Computed values

Within r2SCAN+rVV10 with HSE06 band edges, cubic PbTiO3 (100) on a SmSI (0001) substrate (remark: 4f levels left out) is found to have a valence offset (film less substrate) of 1.20 eV and a conduction offset (film less substrate) of 0.73 eV.